{"compound": "amorphous InGaZnO4 (cooled at 3 K/ps)", "system": "O atom (bonded to 3 In and 1 Ga at 1.90 to 2.27 Å), defect-free, quenched sample 3", "method": "r²SCAN", "remark": "such values missed their lab check; a learned potential made the glass", "¹⁷O QCC (C_Q) [MHz]": -2.87, "quadrupole asymmetry parameter η": 0.57}